Calculated properties

HSE06, on the structure from r2SCAN+U gives Na₃Li₃Fe₃P₄O₁₆ [I2₁3] an electronic contribution to the dielectric constant of 2.54.

r2SCANh gives rhombohedral BaCeO3 [R-3c] an electronic contribution to the dielectric constant of 4.57, a minimum optical phonon frequency at q = 0 of -30 1/cm and a highest Γ-point phonon frequency including LO–TO splitting of 701 1/cm.

HSE06, on the structure from r2SCAN+U predicts that Ti₈O₁₃ (titanium oxide) [R-3] has an electronic contribution to the dielectric constant of 5.32.

r2SCANh gives M'-type yttrium orthotantalate an electronic contribution to the dielectric constant of 4.13, a minimum optical phonon frequency at q = 0 of 122 1/cm and a highest Γ-point phonon frequency including LO–TO splitting of 845 1/cm.

r2SCANh predicts that Ti₂BaO₃F₄ [Fmm2] has an electronic contribution to the dielectric constant of 3.34, a minimum optical phonon frequency at q = 0 of 85 1/cm and a highest Γ-point phonon frequency including LO–TO splitting of 920 1/cm.

HSE06, on the structure from r2SCAN+U predicts that CaVO₃ (calcium vanadium oxide) [P-1] has an electronic contribution to the dielectric constant of 4.31.

DFT (r2SCAN) gives molybdic anhydride (MoO₃) [P-1] an electronic contribution to the dielectric constant of 5.41, a minimum optical phonon frequency at q = 0 of 63 1/cm, a highest Γ-point phonon frequency including LO–TO splitting of 1027 1/cm and a mean polar phonon frequency of 196 1/cm. Experiment gives MoO3 (Pnma) an electronic permittivity of 5.31.

DFT (r2SCAN) gives brannerite-type magnesium metavanadate an electronic contribution to the dielectric constant of 4.67, a minimum optical phonon frequency at q = 0 of 158 1/cm and a highest Γ-point phonon frequency including LO–TO splitting of 1014 1/cm.

r2SCANh predicts that ZnGa2SiAs4 [I-42m] has an electronic contribution to the dielectric constant of 10.47, a minimum optical phonon frequency at q = 0 of 84 1/cm and a highest Γ-point phonon frequency including LO–TO splitting of 401 1/cm.

r2SCANh gives BaAl2O4 [P-31m] an electronic contribution to the dielectric constant of 2.84, a minimum optical phonon frequency at q = 0 of 74 1/cm and a highest Γ-point phonon frequency including LO–TO splitting of 1016 1/cm.

HSE06, on the structure from r2SCAN+U gives Gd₂CuTiO₆ (gadolinium copper titanium oxide) [P2₁/c] an electronic contribution to the dielectric constant of 4.85.

DFT (r2SCAN) predicts that Mg₅Mo₄Re₂O₂₄ (magnesium molybdenum rhenium oxide) [P-1] has an electronic contribution to the dielectric constant of 2.42, a minimum optical phonon frequency at q = 0 of 22 1/cm and a highest Γ-point phonon frequency including LO–TO splitting of 1047 1/cm.

r2SCAN0 gives Cs₂PbF₆ (cesium lead fluoride) [P-3m1] an electronic contribution to the dielectric constant of 2.22, a minimum optical phonon frequency at q = 0 of 57 1/cm and a highest Γ-point phonon frequency including LO–TO splitting of 539 1/cm.

r2SCAN+U predicts that Ga2AlV3O12 [C2/m] has an electronic contribution to the dielectric constant of 4.94, a minimum optical phonon frequency at q = 0 of 113 1/cm, a highest Γ-point phonon frequency including LO–TO splitting of 1064 1/cm, a frequency of the softest polar mode of 153 1/cm and a birefringence in the static limit of 3.34.

HSE06, on the structure from r2SCAN+U gives ferric niobate (FeNbO₄) [Pmmn] an electronic contribution to the dielectric constant of 5.70.

r2SCANh gives PrNdW2N6 [Pc] an electronic contribution to the dielectric constant of 10.39, a minimum optical phonon frequency at q = 0 of 82 1/cm and a highest Γ-point phonon frequency including LO–TO splitting of 1000 1/cm.

DFT (r2SCAN) predicts that lithium aluminium oxide (LiAlO₂) [Ia-3d] has an electronic contribution to the dielectric constant of 2.35, a lowest optic-mode frequency ω_opt,min of 116 1/cm, a highest Γ-point phonon frequency including LO–TO splitting of 952 1/cm and a dielectric factor 1/ε∞ − 1/ε0 in the Fröhlich coupling of 0.211.

r2SCANh gives YMg₅Al₉C₁₀ (yttrium magnesium aluminum carbide) [Cm] an electronic contribution to the dielectric constant of 7.59, a minimum optical phonon frequency at q = 0 of 133 1/cm and a highest Γ-point phonon frequency including LO–TO splitting of 821 1/cm.

DFT (r2SCAN) gives galena (lead monosulfide) [Fm-3m] an electronic contribution to the dielectric constant of 13.96, a minimum optical phonon frequency at q = 0 of 41 1/cm and a highest Γ-point phonon frequency including LO–TO splitting of 221 1/cm. Measurements on it find an electronic permittivity of 17 (cubic).

DFT (r2SCAN) predicts that Te2SeO7 [Pmn21] has an electronic contribution to the dielectric constant of 3.97.

PBE0 predicts that LuZn₃Hf₃F₂₁ (lutetium zinc hafnium fluoride) [C2/c] has an electronic contribution to the dielectric constant of 1.95, a minimum optical phonon frequency at q = 0 of 27 1/cm and a highest Γ-point phonon frequency including LO–TO splitting of 656 1/cm.

hybrid DFT (HSE06) predicts that TaZrLaSrO₄N₂ [P2₁] has an electronic contribution to the dielectric constant of 5.56, a minimum optical phonon frequency at q = 0 of 72 1/cm and a highest Γ-point phonon frequency including LO–TO splitting of 994 1/cm.

r2SCANh gives KHI₂ [Pmmn] an electronic contribution to the dielectric constant of 2.78, a minimum optical phonon frequency at q = 0 of 4 1/cm and a highest Γ-point phonon frequency including LO–TO splitting of 1778 1/cm.

r2SCANh gives TiGaLaPbO₆ [R3] an electronic contribution to the dielectric constant of 5.49, a minimum optical phonon frequency at q = 0 of 24 1/cm and a highest Γ-point phonon frequency including LO–TO splitting of 782 1/cm.